DFT results

ZnHg3Te4 (space group P-43m, no. 215) / LDA / lowest Γ-point phonon frequency excluding acoustic modes (imaginary reported as negative) 20.30 cm^-1
BiSb3S4O4 (space group Amm2, no. 38) / SOGGA / mean density of states in a window of roughly ±0.4 eV centred on EF 0.107 states/eV per atom
FeCo2Ga4 (space group I4/mmm, no. 139) / GGA-PBEsol / net magnetization 0.05 μB/atom
Ta2W3CN4 (space group P3m1, no. 156) / r²SCAN / mean density of states in a window of roughly ±0.2 eV centred on EF 0.367 states/eV per atom
CaMgSe2 (space group P4/mmm, no. 123), biaxial ε∥ = -1%, (100) plane / PBEsol on HSE06 bands with spin–orbit coupling / electron mobility (directional average, 300 K) 91.16 cm²/(V s) / mean mobility of electrons parallel to the strained plane at T = 300 K 94.80 cm²/(V s) / electron mobility μe normal to the strain plane at 300 K 83.88 cm²/(V s)
LaYCN2O2 (space group P3m1, no. 156) / GGA-PBEsol / lowest Γ-point phonon frequency excluding acoustic modes (imaginary reported as negative) 105.1 cm^-1 / ⟨ε∞⟩ 4.244 / n_avg (long-wavelength limit, mean over directions) 2.060 / ne − no 0.321
Ca2CdSi (space group Fm-3m, no. 225) / vdW-DF-cx / mean density of states in a window of roughly ±0.2 eV centred on EF 0.311 states/eV per atom / ⟨vF⟩ 4.516 10⁵ m/s
SnCSi6 (space group Pmm2, no. 25) / LDA+SOC (remark: doubtful: it includes the strain energy of another functional's geometry) / ΔEf 0.24 eV atom⁻¹
Mo3S4Se2 (space group P3m1, no. 156), fixed Zr3S4Se2 cell / LDA / mean density of states in a window of roughly ±0.2 eV centred on EF 1.139 states/eV per atom / largest single-site spin moment (m_max) 0.000 μ_B
Nb2SiC (space group P63/mmc), on the lattice of Nb2GaC / rVV10 / mean density of states in a window of roughly ±0.2 eV centred on EF 0.562 states/eV per atom
PdAgN2 (space group R-3m, no. 166) / GGA-PBEsol / lowest Γ-point phonon frequency excluding acoustic modes (imaginary reported as negative) 110.3 cm^-1
scandium orthoarsenate (ScAsO4) (space group P2_1/c, no. 14) / r²SCAN+rVV10 (remark: doubtful: it includes the strain energy of another functional's geometry) / ΔEf -2.47 eV atom⁻¹